free-standing α-Ga2O3(01-12) slab (corundum, R-3c) with 10 cation layers, Miller indices referred to a 5.0 × 5.0 × 13.4 Å cell, clean surface / one-shot HSE06 on r2SCAN+rVV10 orbitals and geometries (remark: not checked against measurements) / surface energy per unit area (mean of both faces): 1.39 J m⁻² / energy relative to the bulk β (C2/m) phase: 303.6 meV per cation / energy of the crystal that it was cut from relative to the bulk β (C2/m) phase: 72.4 meV per cation
dissociative ionization of gaseous SiF(NCO) to SiF⁺ + NCO + 2e⁻ by electron impact / r2SCAN-D4//ωB97X-D3(BJ) (remark: not checked against measurements) / 0 K thermochemical limit for the reaction: 12.40 eV
amorphous Si3N4 with 4.3 NH2 and 4.3 NH per nm², carrying the product of Mo(C6H6)2 → Mo(C6H6)* + C6H6, reaction Mo(C6H6)* + H2 → Mo(H2)* + C6H6 (with the co-reactant's H-H bond parted), 1.16 nm² cell / optB88-vdW//r2SCAN+rVV10 (remark: not checked against measurements; a higher saddle may lie on the way; a lower path may exist; a structure isn't fully relaxed; includes a rearrangement of the surface; its edge-sharing tetrahedra may be unusually reactive; its electronic state is in doubt; one patch of a glass that a learned potential made; the adsorbed molecule has a nearly broken bond; the precursor's own reaction is doubtful; the products lie above the transition state; the saddle may be that of another motion; the slab has a lower form) / energy barrier with respect to the adsorbed state: 1.94 eV
conversion of aqueous [Sn(NH3)4]²⁺ to [Sn(NH3)5]²⁺ by uptake of one NH3 / PBE0-D3(BJ)/SMD//B3LYP-D4 with 12 explicit outer waters (remark: the same calculation in ωB97M-V/SMD missed its lab check; the method's mean absolute error on like measurements is 2.2 log units) / log10 K_assoc at T = 25 °C: 0.7
N occupying the oxygen site in amorphous 1:4:1 In-Ga-Zn oxide, O site, d(Ga–O) = 1.81, 1.93, 1.94 Å in the defect-free cell / DFT (r2SCAN) (remark: a learned potential made the glass; not checked against measurements, and a related check on crystals missed; one site in one model; includes a lasting rearrangement of the glass) / energy of the oxygen vacancy filling reaction with half a molecule of N2 (defect charge 0 unfilled and -1 filled, Fermi level at the conduction band minimum, negative if favoured): -0.91 eV / energy of the oxygen vacancy filling reaction with half a molecule of N2 (defect charge +2 unfilled and -1 filled, Fermi level at the conduction band minimum, negative if favoured): -1.44 eV
monolayer of SnS2 atop a polar Ga2Se3 monolayer isostructural with α-In2Se3, 1×1 SnS2 on the octahedral side of a 1×1 polar layer, the latter strained to match with its dipole pointing away from the interface / r2SCAN+rVV10 (remark: not checked against measurements) / vacuum-aligned VBM (top-side vacuum, at fractional distance 0.24 from Γ to M): -6.118 eV / contribution of layer 1 from the bottom to the valence band maximum: 100 % / contribution of layer 2 from the bottom to the valence band maximum: 0.00 % / M-point conduction-band minimum (CBM) measured from the upper-surface vacuum level: -5.166 eV / layer-projected weight of the conduction band minimum (CBM) on layer 1 from the bottom: 6 % / layer-projected weight of the conduction band minimum (CBM) on layer 2 from the bottom: 94 %
reaction Ru(C2H5)Cp(CO)2* + O* → Ru(cyclo[CCHCHCHCH])(C2H5)(CO)2* + OH* on Ru(0001) precovered with 5.0 O per nm², surface cell area 1.59 nm² / harmonic transition-state theory on optB88-vdW//rev-vdW-DF2 (remark: the same calculation in rev-vdW-DF2 missed its lab check on clean surfaces' barriers; may be too fast, as any rise to the separated fragments isn't counted) / log10 of the forward rate coefficient in s⁻¹ per surface site at 200 °C, for unit coverages of the reactants: 3.5 / log10 of the forward rate coefficient in s⁻¹ per surface site at 300 °C, for unit coverages of the reactants: 5.0 / log10 of the forward rate coefficient in s⁻¹ per surface site at 400 °C, for unit coverages of the reactants: 6.2
gas-phase ion-pair formation e⁻ + SiCl2(OSiMe3) → SiCl(OSiMe3)⁺ + Cl⁻ + e⁻ / PBE0-D3(BJ)//ωB97X-D3(BJ) (remark: not checked against measurements) / 0 K thermochemical limit for the reaction: 7.97 eV
polar orthorhombic (Pca21) Hf0.5Zr0.5O2 with Al on 6.25% of the cation sites, Si on 3.12% of the cation sites and compensating vacancies on 1.56% of the O sites, stress-free, one quasi-random Zr15Hf14Al2SiO63 cell, lowest unconstrained path found for polarization reversal in 32 formula units / DFT (LDA) (remark: not checked against measurements; the polar phase is strongly distorted) / polarisation switching barrier: 22.9 meV per formula unit
Si(111) with one H on each top Si atom, etch step (*Si)3SiF + H2O(g) → (*Si)2SiF(OH) + *SiH (H2O breaking the Si-Si back bond), 1.15 nm² surface cell / transition-state theory on RPBE//r2SCAN+rVV10 (remark: r2SCAN+rVV10 missed its lab check on barriers) / log10 of the rate per empty site in s⁻¹ for gas-phase reactant at 1 Torr crossing the barrier at 25 °C: -30.0 / log10 of the rate per empty site in s⁻¹ for gas-phase reactant at 1 Torr crossing the barrier at 250 °C: -16.2 / log10 of the rate per empty site in s⁻¹ for gas-phase reactant at 1 Torr crossing the barrier at 600 °C: -8.6
AlN, Li hopping between interstitial positions, path: the lowest for long-range travel along one line, charge +1 / hybrid DFT (HSE06) (remark: not checked against measurements) / lowest eigenvalue of the saddle-point elastic dipole tensor relative to the orientation-averaged ground state (positive for lattice expansion): -1.5 eV / middle eigenvalue of ΔP = P_saddle − ⟨P_ground state⟩, with ⟨ ⟩ the average over orientations (positive for lattice expansion): 4.5 eV / largest principal value of the saddle-point elastic dipole tensor relative to the orientationally averaged ground-state dipole tensor (positive for lattice expansion): 4.5 eV
bare Ru(0001) vs. a-SiO2 (4.1 OH/nm²), initial uptake of (2,4-dimethylpentadienyl)(ethylcyclopentadienyl)ruthenium after the inhibitor bis(dimethylamino)dimethylsilane (100 Pa; a full layer wherever it stays), under 10 Pa of precursor / transition-state theory on rev-vdW-DF2//r2SCAN+rVV10 (no better than guessing on published processes) (remark: this method missed its lab check on sticking probabilities; first steps on ideal surfaces, not a film's selectivity; one patch of a glass that a learned potential made; the slab has a lower form; this approach missed its lab check on selectivity; uptake on Ru(0001) may be too high; uptake on SiO2 is rough) / log10 of the Ru(0001)/SiO2 uptake rate ratio at 150 °C: 10.9 / log10 of the Ru(0001)/SiO2 uptake rate ratio at 250 °C: 7.6
reactant adduct in the vapor-phase protolysis step InF3 + HCl → InClF2 + HF, in the singlet electronic state / ωB97X-D3(BJ) / molar entropy at 298 K and 1 bar referenced to the isolated reactants: -113.7 J/(mol K) / overall charge on the first reactant's atoms by Hirshfeld (stockholder) partitioning: -0.22 e
4H-SiC [P6_3mc], Zn substituting for C, 2b site, CN = 4 (Si), d_avg = 1.88 Å / DD-RSH-CAM / (+4/+3) CTL above the VBM: 0.55 eV / (+4/+3) CTL below the CBM: 2.79 eV / (+3/+2) CTL above the VBM: 0.80 eV / (+3/+2) CTL below the CBM: 2.54 eV / (+2/+1) CTL above the VBM: 1.12 eV / (+2/+1) CTL below the CBM: 2.22 eV
the reaction CH3CH(CH)NC(CH3)NCH(CH3)CH3* + O* → CH3CH(CH)NC(CH3)NCH(CH2)CH3* + OH* on Co(0001) / optB88-vdW//rev-vdW-DF2 (remark: the same calculation in rev-vdW-DF2 missed its lab check) / activation energy relative to the separately adsorbed reactants: 1.44 eV
the third transition state in the aqueous cleavage of the Si-O bond of Si(C2H5)(OH)2-OSiH3 (a cluster model of a low-k film or a silane's monolayer) by HF, 3 further explicit waters, etchant at 1 mol/L, associative path; at this point: Si-O breaks / ωB97M-V/SMD//B3LYP-D4 / Wiberg bond index (WBI) for the Si-O bond to the departing group: 0.17 / IAO charge on the central Si atom: 1.86 e / intrinsic atomic orbital (IAO) charge of the departing oxygen: -0.88 e